Compound & Symmetry & Case & Method & Remark & Result \\
\hline
vanadyl molybdate (VMoO$_5$) & #8 & (010) face, 3.7 Å thick & BLYP & - & magnetic moment per atom 0.1 μ_B/atom \\
TiPtAuCu (100) & #119 & 7.8 Å thick & HSE06 & doubtful: it includes the strain energy of another functional's geometry & E$_{surf}$ 1.9 J m⁻² \\
PtAu$_3$ & #166 & - & r²SCAN & - & unit cell dimension a 2.852 Å; c 28.77 Å; ρ 19.32 g/cm³; mean distance to the closest neighbouring atom 2.852 Å; minimum distance between any two atoms 2.852 Å \\
Ti$_6$Al$_2$P & #189 & - & PBEsol & - & mean atomic volume 16 Å³ per atom \\